Calculated properties

gas-phase dissociative ionization e⁻ + Zr(vinyl)Cl3 → ZrCl3 + C2H3⁺ + 2 e⁻
functional: ωB97M-V//ωB97X-D3(BJ)
remark: not checked against measurements
thermochemical threshold at 0 K: 11.84 eV

gas-phase dissociative ionization e⁻ + AuMe(CNMe) → AuMe⁺ + CNMe + 2 e⁻, CNMe: methyl isocyanide
functional: r²SCAN-D4//ωB97X-D3(BJ)
remark: not checked against measurements
thermochemical threshold at 0 K: 11.45 eV

gas-phase dissociative electron attachment e⁻ + Hf(NEt2)4 → Hf(NEt2)3⁻ + NEt2
functional: PBE0-D3(BJ)//ωB97X-D3(BJ)
remark: not checked against measurements
thermochemical threshold at 0 K: 3.91 eV

the gas-phase ion-pair formation e⁻ + Al(O2CH)2 → Al(O2CH)⁺ + O2CH⁻ + e⁻
functional: r²SCAN-D4//ωB97X-D3(BJ)
remark: not checked against measurements
thermochemical threshold at 0 K: 8.76 eV

dissociative electron capture by gaseous RuF2(CO) to give RuF(CO)⁻ and atomic fluorine
functional: ωB97M-V//ωB97X-D3(BJ)
remark: not checked against measurements
thermochemical threshold at 0 K: 2.11 eV

gas-phase reaction e + NbI5 → NbI4 + I⁺ + 2e
functional: ωB97M-V//ωB97X-D3(BJ)
remark: not checked against measurements; far from the other functionals; includes a large, rough spin-orbit shift
thermochemical threshold at 0 K: 11.36 eV

NH2⁺ + Cu + 2e⁻ fragmentation channel of gas-phase Cu(NH2) under electron ionization
functional: B2GP-PLYP-D3(BJ)//ωB97X-D3(BJ)
remark: not checked against measurements
thermochemical threshold at 0 K: 13.62 eV

electron ionization of gaseous SeH(NH2) with neutral loss of SeH to leave NH2⁺ and 2 free electrons
functional: r²SCAN-D4//ωB97X-D3(BJ)
remark: not checked against measurements
thermochemical threshold at 0 K: 13.28 eV

dissociative electron capture by gaseous GeHBr2 to give GeBr2⁻ and atomic hydrogen
functional: CCSD(T)//ωB97X-D3(BJ)
remark: not checked against measurements
thermochemical threshold at 0 K: -0.28 eV

the gas-phase dissociative electron attachment e⁻ + AgI → Ag + I⁻
functional: CCSD(T)//ωB97X-D3(BJ)
remark: not checked against measurements
thermochemical threshold at 0 K: -0.59 eV

dissociative electron capture by gaseous CH3CF2 to give CH3CF⁻ and atomic fluorine, parent molecule: 1,1-difluoroethyl radical
functional: ωB97M-V//ωB97X-D3(BJ)
remark: not checked against measurements
thermochemical threshold at 0 K: 4.38 eV

gas-phase EI fragmentation pathway Mn(CO)2 + e⁻ → [Mn(CO)]⁺ + CO + 2e⁻
functional: PBE0-D3(BJ)//ωB97X-D3(BJ)
remark: not checked against measurements
thermochemical threshold at 0 K: 7.69 eV

gas-phase dissociative ionization e⁻ + CuCp → Cu + Cp⁺ + 2 e⁻
functional: ωB97M-V//ωB97X-D3(BJ)
remark: not checked against measurements
thermochemical threshold at 0 K: 10.70 eV

the gas-phase ion-pair formation e⁻ + SiH3(NEt2) → SiH2(NEt2)⁺ + H⁻ + e⁻
functional: ωB97M-V//ωB97X-D3(BJ)
remark: not checked against measurements
thermochemical threshold at 0 K: 9.07 eV

the gas-phase ion-pair formation e⁻ + InMe2(NMe2) → InMe(NMe2)⁺ + CH3⁻ + e⁻
functional: ωB97M-V//ωB97X-D3(BJ)
remark: not checked against measurements
thermochemical threshold at 0 K: 8.83 eV

gas-phase dissociative ionization e⁻ + RuCpCl(CO) → RuCpCl⁺ + CO + 2 e⁻
functional: r²SCAN-D4//ωB97X-D3(BJ)
remark: not checked against measurements
thermochemical threshold at 0 K: 9.41 eV

the gas-phase dissociative electron attachment e⁻ + SiH3(NH2) → SiH2(NH2)⁻ + H
functional: r²SCAN-D4//ωB97X-D3(BJ)
remark: not checked against measurements
thermochemical threshold at 0 K: 2.83 eV

gas-phase dissociative electron attachment e⁻ + InMe2(iPr) → InMe(iPr) + CH3⁻
functional: PBE0-D3(BJ)//ωB97X-D3(BJ)
remark: not checked against measurements
thermochemical threshold at 0 K: 2.62 eV

dipolar dissociation (DD) channel e⁻ + OsH2 → H⁻ + [OsH]⁺ + e⁻ (gas phase)
functional: ωB97M-V//ωB97X-D3(BJ)
remark: not checked against measurements
thermochemical threshold at 0 K: 10.30 eV

the gas-phase dissociative electron attachment e⁻ + GeFBr → GeBr⁻ + F
functional: B2GP-PLYP-D3(BJ)//ωB97X-D3(BJ)
remark: not checked against measurements
thermochemical threshold at 0 K: 4.03 eV

gas-phase dissociative ionization e⁻ + BHMe → BH⁺ + CH3 + 2 e⁻
functional: B2GP-PLYP-D3(BJ)//ωB97X-D3(BJ)
remark: not checked against measurements
thermochemical threshold at 0 K: 13.16 eV

the gas-phase dissociative ionization e⁻ + Ta(OH)4 → Ta(OH)3 + OH⁺ + 2 e⁻
functional: r²SCAN-D4//ωB97X-D3(BJ)
remark: not checked against measurements
thermochemical threshold at 0 K: 17.63 eV

gas-phase dissociative electron attachment e⁻ + HtBu-amd → tBu-amd + H⁻, parent molecule: N,N'-di-tert-butylacetamidine
functional: r²SCAN-D4//ωB97X-D3(BJ)
remark: not checked against measurements
thermochemical threshold at 0 K: 3.29 eV

loss of neutral NH2 on electron ionization of gas-phase As(NH2) to leave As⁺ and 2 free electrons
functional: CCSD(T)//ωB97X-D3(BJ)
remark: not checked against measurements; a ground state's spin is unsure; an atom's spin-orbit lowering may be too small
thermochemical threshold at 0 K: 12.29 eV

gas-phase dissociative ionization e⁻ + HfCp(NH2) → Hf(NH2)⁺ + Cp + 2 e⁻
functional: ωB97M-V//ωB97X-D3(BJ)
remark: not checked against measurements; spin-contaminated
thermochemical threshold at 0 K: 10.57 eV

the gas-phase dissociative ionization e⁻ + SiCl3(Me-amd) → SiCl3 + Me-amd⁺ (rearranged) + 2 e⁻, Me-amd: N,N'-dimethylacetamidinato
functional: B2GP-PLYP-D3(BJ)//ωB97X-D3(BJ)
remark: not checked against measurements
thermochemical threshold at 0 K: 12.54 eV

gas-phase dissociative electron attachment e⁻ + ZrCl3(OSiMe3) → ZrCl3⁻ + OSiMe3
functional: r²SCAN-D4//ωB97X-D3(BJ)
remark: not checked against measurements; a ground state's spin is unsure
thermochemical threshold at 0 K: 4.35 eV

gas-phase dissociative ionization e⁻ + SiCpH → SiH⁺ + Cp + 2 e⁻
functional: B2GP-PLYP-D3(BJ)//ωB97X-D3(BJ)
remark: not checked against measurements
thermochemical threshold at 0 K: 11.00 eV

reaction CFBr(g) + e⁻ → CBr(g) + F⁻(g)
functional: PBE0-D3(BJ)//ωB97X-D3(BJ)
remark: not checked against measurements
thermochemical threshold at 0 K: 1.72 eV

dissociative electron attachment to gas-phase Li(OAc) giving Li⁻ + OAc
functional: ωB97M-V//ωB97X-D3(BJ)
remark: not checked against measurements
thermochemical threshold at 0 K: 4.80 eV

reaction MnBr(CO)(g) + e⁻ → Mn(CO)(g) + Br⁻(g)
functional: B2GP-PLYP-D3(BJ)//ωB97X-D3(BJ)
remark: not checked against measurements; spin-contaminated; a ligand is only loosely held, with no true bond
thermochemical threshold at 0 K: -0.10 eV

S⁻ formation from gas-phase NbS by electron attachment with loss of atomic Nb
functional: r²SCAN-D4//ωB97X-D3(BJ)
remark: not checked against measurements
thermochemical threshold at 0 K: 3.26 eV